Computed values

r²SCAN predicts that triclinic sodium tungsten oxide Na4WO5 (P-1) has a theoretical density of 4.78 g/cm³, an energy relative to competing phases of 26 meV atom⁻¹ and a cohesive energy (E_coh) of 4.80 eV atom⁻¹.